Calculated properties

Calculations on the (11-20) face of rhombohedral AlCu (space group R-3m) (9.6 Å slab) with DFT-PBEsol yield an average distance from each atom to its closest neighbor of 2.534 Å, a distance between the top and bottom atomic planes of the slab of 8.318 Å and a minimum distance between any two atoms of 2.434 Å.
Calculations on a neutral Rh vacancy (next to 6 Al and 3 Th) in ThRhAl (space group P31m) (27-atom cell, from the pure elements) with PET-MAD-S 1.6 (machine-learned potential) yield a formation energy E_f of 3.30 eV.